Simulation summary

Q: What does r2SCAN give for an O atom (bonded to 2 In and 1 Ga at 1.81 to 2.31 Å) in low-density a-InGaZnO4 (ρ = 4.75 g/cm³) (sample 6, generated by quenching, no defect introduced) (remark: such values missed their lab check; a learned potential made the glass)?
A: The ¹⁷O C_Q is -4.36 MHz and the η_Q is 0.85.